## BaPbSn₂S₄ (C2/m)
GGA-PBEsol results
calculated E_g (direct): 0.843 eV